Computed values

a-In-Zn-O (In:Zn = 1:5) containing an H_i defect, sample #6 (150 atoms), Fermi level at the CBM, relative to ½H2 by HISS (remark: a learned potential made the glass; the activation energy is too high, to judge by measurements) → lowest formation energy plus long-range migration barrier (charge +1) 0.42 eV
amorphous Ga2O3 with an O vacancy, sample #4 (180 atoms), Fermi level at the CBM, relative to ½O2 by DFT (r2SCAN) (remark: a learned potential made the glass; not checked against measurements; corrected for the glass's own relaxation; a lower path may be missing) → lowest formation energy plus long-range migration barrier (charge +2) 4.78 eV
a-In-Zn-O (In:Zn = 1:3) containing an H_i defect, sample mean, EF at the conduction-band edge, referenced to ½H2 by hybrid DFT (HSE06) (remark: a learned potential made the glass; the activation energy is too high, to judge by measurements) → lowest formation energy plus long-range migration barrier (charge +1) 0.05 eV
an O vacancy in amorphous In-Ga-Zn oxide (In:Ga:Zn = 5:1:3), 168-atom sample no. 2, Fermi level at the conduction band minimum, against ½O2 by DD-PBE0 (remark: a learned potential made the glass; not checked against measurements; the highest saddle's energy is only estimated; corrected for the glass's own relaxation) → lowest formation energy plus long-range migration barrier (charge +2) 3.32 eV
a-Ga-Zn-O (Ga:Zn = 2:1) containing an H_i defect, sample mean, EF at the conduction-band edge, referenced to ½H2 by hybrid DFT (HSE06) (remark: a learned potential made the glass; the activation energy is too high, to judge by measurements) → lowest formation energy plus long-range migration barrier (charge +1) 0.99 eV
a-In-Zn-O (In:Zn = 2:1) containing an H_i defect, sample #4 (168 atoms), Fermi level at the CBM, relative to ½H2 by DFT (r2SCAN) (remark: a learned potential made the glass; the activation energy is too high, to judge by measurements) → lowest formation energy plus long-range migration barrier (charge +1) -0.36 eV
interstitial H in a non-crystalline In-Ga-Zn mixed oxide (In:Ga:Zn = 2:1:1 by moles of metal), sample #4 (171 atoms), Fermi level at the CBM, relative to ½H2 by DD-PBE0 (remark: a learned potential made the glass; the activation energy is too high, to judge by measurements) → lowest formation energy plus long-range migration barrier (charge +1) 0.32 eV
oxygen vacancy (V_O) in amorphous indium gallium zinc oxide with In:Ga:Zn = 1:3:2, sample #8 (168 atoms), Fermi level at the CBM, relative to ½O2 by HISS (remark: a learned potential made the glass; not checked against measurements) → lowest formation energy plus long-range migration barrier (charge +2) 5.45 eV
oxygen vacancy (V_O) in amorphous indium gallium zinc oxide with In:Ga:Zn = 2:1:2, sample #2 (161 atoms), Fermi level at the CBM, relative to ½O2 by hybrid DFT (HSE06) (remark: a learned potential made the glass; not checked against measurements) → lowest formation energy plus long-range migration barrier (charge +2) 3.19 eV
an O vacancy in amorphous InGaZnO4 of low density (5.24 g/cm³), 168-atom sample no. 4, Fermi level at the conduction band minimum, against ½O2 by DD-PBE0 (remark: a learned potential made the glass; not checked against measurements) → lowest formation energy plus long-range migration barrier (charge +2) 5.26 eV
oxygen vacancy (V_O) in amorphous indium gallium zinc oxide with In:Ga:Zn = 1:1:4, sample mean, EF at the conduction-band edge, referenced to ½O2 by HSE06 (relaxed in HSE06) (remark: a learned potential made the glass; not checked against measurements) → lowest formation energy plus long-range migration barrier (charge +2) 3.84 eV
interstitial H in amorphous Ga-Zn oxide (Ga:Zn = 5:1), mean over samples, Fermi level at the conduction band minimum, against ½H2 by hybrid DFT (HSE06) (remark: a learned potential made the glass; the activation energy is too high, to judge by measurements) → lowest formation energy plus long-range migration barrier (charge +1) 1.07 eV
interstitial H in a non-crystalline In-Ga-Zn mixed oxide (In:Ga:Zn = 3:2:1 by moles of metal), sample #6 (174 atoms), Fermi level at the CBM, relative to ½H2 by hybrid DFT (HSE06) (remark: a learned potential made the glass; the activation energy is too high, to judge by measurements) → lowest formation energy plus long-range migration barrier (charge +1) 0.18 eV
an O vacancy in amorphous In-Ga-Zn oxide (In:Ga:Zn = 2:1:3), mean over samples, Fermi level at the conduction band minimum, against ½O2 by DD-PBE0 (remark: a learned potential made the glass; not checked against measurements) → lowest formation energy plus long-range migration barrier (charge +2) 3.70 eV
a-In-Ga-O (In:Ga = 1:1) containing an H_i defect, sample #1 (180 atoms), Fermi level at the CBM, relative to ½H2 by HISS (remark: a learned potential made the glass; the activation energy is too high, to judge by measurements; the highest saddle's energy is only estimated) → lowest formation energy plus long-range migration barrier (charge +1) 0.57 eV
O-vacancy defect in an a-In-Ga-O film composition of In:Ga = 1:5 (atomic), sample mean, EF at the conduction-band edge, referenced to ½O2 by DD-PBE0 (remark: a learned potential made the glass; not checked against measurements) → lowest formation energy plus long-range migration barrier (charge +2) 5.46 eV
interstitial H in a non-crystalline In-Ga-Zn mixed oxide (In:Ga:Zn = 3:1:1 by moles of metal), sample #3 (168 atoms), Fermi level at the CBM, relative to ½H2 by DFT (r2SCAN) (remark: a learned potential made the glass; the activation energy is too high, to judge by measurements; corrected for the glass's own relaxation) → lowest formation energy plus long-range migration barrier (charge +1) -0.14 eV
a-Ga-Zn-O (Ga:Zn = 1:1) containing an H_i defect, sample #7 (162 atoms), Fermi level at the CBM, relative to ½H2 by DFT (r2SCAN) (remark: a learned potential made the glass; the activation energy is too high, to judge by measurements) → lowest formation energy plus long-range migration barrier (charge +1) 0.60 eV
O-vacancy defect in an a-In-Ga-O film composition of In:Ga = 3:1 (atomic), sample #1 (180 atoms), Fermi level at the CBM, relative to ½O2 by hybrid DFT (HSE06) (remark: a learned potential made the glass; not checked against measurements) → lowest formation energy plus long-range migration barrier (charge +2) 2.69 eV
a-In-Zn-O (In:Zn = 1:2) containing an H_i defect, sample #6 (156 atoms), Fermi level at the CBM, relative to ½H2 by DFT (r2SCAN) (remark: a learned potential made the glass; the activation energy is too high, to judge by measurements) → lowest formation energy plus long-range migration barrier (charge +1) -0.04 eV
a-In-Ga-O (In:Ga = 2:1) containing an H_i defect, sample #1 (180 atoms), Fermi level at the CBM, relative to ½H2 by DFT (r2SCAN) (remark: a learned potential made the glass; the activation energy is too high, to judge by measurements) → lowest formation energy plus long-range migration barrier (charge +1) -0.12 eV
interstitial H in a non-crystalline In-Ga-Zn mixed oxide (In:Ga:Zn = 1:1:2 by moles of metal), sample #7 (162 atoms), Fermi level at the CBM, relative to ½H2 by DD-PBE0 (remark: a learned potential made the glass; the activation energy is too high, to judge by measurements; corrected for the glass's own relaxation) → lowest formation energy plus long-range migration barrier (charge +1) 0.76 eV
interstitial H in a non-crystalline In-Ga-Zn mixed oxide (In:Ga:Zn = 2:3:1 by moles of metal), sample #3 (174 atoms), Fermi level at the CBM, relative to ½H2 by HISS (remark: a learned potential made the glass; the activation energy is too high, to judge by measurements; the highest saddle's energy is only estimated) → lowest formation energy plus long-range migration barrier (charge +1) 0.83 eV
oxygen vacancy (V_O) in amorphous indium gallium zinc oxide with In:Ga:Zn = 1:3:6, sample #5 (154 atoms), Fermi level at the CBM, relative to ½O2 by HSE06 (relaxed in HSE06) (remark: a learned potential made the glass; not checked against measurements) → lowest formation energy plus long-range migration barrier (charge +2) 4.14 eV